Calculated properties

With r2SCAN-L, we obtain for Ga2AlPSb2 [No. 156] (-0.75% uniaxial strain along [1-100]) a D(E) averaged from about 0.2 eV below to about 0.2 eV above EF of 0.033 states/eV per atom.